hydroxylated α-cristobalite SiO2(101) (single silanols, 4.9 OH/nm²), adsorbed product of the step O-GaEt2* → O-Ga(CH2CH2)* + C2H6 (earlier: GaEt3 binds at O-H and loses Et as C2H6), surface coverage 0.61 nm⁻²; r2SCAN on r2SCAN+rVV10 geometries (remark: the product may have lower forms); vacuum-level shift upon adsorption (vs. the adsorbate-free surface) 0.02 eV